Computed values

Formula & Case & Theory & Remark & Segregation energy of Y dopants from mid-film sites (negative if energetically favourable) [eV per Y] \\
\hline
substrate-free TiO$_{2}$ film (tetragonal rutile, P42/mnm) with (110) orientation and 6 layers of cations & 2×1 lateral cell (38 Å²), no adsorbates, 1 substitutional Y at Ti sites and 1 H_i, dopants in cation layer 1 from the surface & r2SCAN on r2SCAN+rVV10 geometries & the same calculation in r2SCAN+rVV10 missed its lab check & -0.598 \\